r2SCAN+rVV10 predicts that Li2TaNbO6 (R3) (R3 order with 50% unlike pairs) (remark: doubtful: it includes the strain energy of another functional's geometry) has an energy per atom referenced to the R3-ordered phase with 70% unlike pairs of 134.7 meV per atom.